First-principles data

[r2SCAN] carbon at the Σ11 (332)[1-10] symmetric tilt boundary of body-centered cubic W, lowest-energy interstitial site, one solute atom per 0.94 nm² (remark: this method missed its lab check): segregation energy relative to an interstitial site in bulk W (negative = favorable segregation) = -2.80 eV